DFT results

[B3LYP-D4/C-PCM] the third transition state in the aqueous cleavage of the Ga-N bond of GaCl2(H2O)-NHGa(OH)2(H2O) (a cluster model of GaN) by HF2⁻, 3 further explicit waters, etchant at 1 mol/L, a path on which the metal first binds the new group; at this point: Ga-N breaks: Ga-N distance (bond to the leaving group) = 3.281 Å, magnitude of the imaginary frequency = 52 cm-1
[B3LYP-D4/C-PCM] intermediate of the GaF2(H2O)-NHGa(OH)2(H2O) + H3PO4 reaction (GaN cluster model, Ga–N cleavage, in water), 3 further explicit waters, etchant at 1 mol/L, a path on which the metal first binds the new group; at this point: with the bond whole and a new group other than water on the metal: Ga-N distance (bond to the leaving group) = 2.012 Å